Simulation summary

We ran PBEsol on HSE06 geometries on In on Hf's site in monoclinic HfO2 (P21/c) (charge 0, spin 1/2, about C1 symmetry, nucleus: Hf with 7 O at 2.03 to 2.27 Å, 4.68 Å from the atom with the most spin) (remark: a lower, rearranged state exists; the isotropic part lacks core polarization) and found that its A_iso(¹⁷⁷Hf) is 9.20 MHz and its axial hyperfine constant b of hafnium-177 with A∥ = a + 2b is 1.06 MHz.